Crystal & Space group & System & Method & Remark & Result \\
\hline
MgZr$_2$Zn & P4mm, No. 99 & - & HSE06 & - & DOS near E$_F$ (about ±0.2 eV) 0.592 states/eV per atom; ⟨v$_F$⟩ 4.262 10⁵ m/s \\
W2CuNi & P4/mmm & - & r²SCAN & - & DOS near E$_F$ (about ±0.2 eV) 0.964 states/eV per atom; ⟨v$_F$⟩ 3.380 10⁵ m/s; Drude ħω_p (rms average over x, y and z) 5.795 eV; in-plane Drude plasma frequency 6.250 eV; free-carrier plasma energy in the c direction 4.757 eV; direction-averaged ρλ 7.913 10⁻¹⁶ Ω m² \\
TaPt3 & Pm-3m & - & TM & - & DOS near E$_F$ (about ±0.2 eV) 1.263 states/eV per atom; ⟨v$_F$⟩ 2.540 10⁵ m/s \\
Ba2AgAuP2 & P-6m2 & - & GGA-PBEsol & - & DOS near E$_F$ (about ±0.2 eV) 0.088 states/eV per atom; Voigt–Reuss–Hill shear modulus 36.29 GPa; E$_{Hill}$ 91.34 GPa; elastic stiffness c11 129.3 GPa; elastic stiffness c12 41.10 GPa; elastic stiffness c13 39.15 GPa \\
VIr$_2$Zn & P4/mmm, No. 123 & +1% equibiaxial strain in (001) & HSE06 & - & DOS near E$_F$ (about ±0.2 eV) 0.457 states/eV per atom; ⟨v$_F$⟩ 6.039 10⁵ m/s; strain-induced change in total energy 2.732 meV atom⁻¹; direction-averaged in-plane stress σ$_{ip}$ (positive for tension) 3.478 GPa \\
TaNi & Cmcm, No. 63 & - & r²SCAN & - & DOS near E$_F$ (about ±0.2 eV) 0.838 states/eV per atom; ⟨v$_F$⟩ 2.545 10⁵ m/s \\
δ-tungsten mononitride & P$\bar{6}$m2, No. 187 & under +1.5% shear between [0001] and [1$\bar{1}$00] & SCAN & - & DOS near E$_F$ (about ±0.2 eV) 0.480 states/eV per atom; ⟨v$_F$⟩ 7.506 10⁵ m/s; strain-induced change in total energy 0.991 meV atom⁻¹; σ$_{shear}$ 2.036 GPa \\
CuAl & Pnma, No. 62 & - & GGA-PBEsol & doubtful & DOS near E$_F$ (about ±0.2 eV) 0.280 states/eV per atom \\